First-principles data

When PbVSe3 (Pm-3m) is calculated with LDA+U (remark: not the ground state; doubtful), the largest atomic spin magnetic moment is 1.900 μ_B.
We ran HSEsol on a 2D sheet of NdLaCl4 and found that its largest atomic spin magnetic moment is 3.498 μ_B.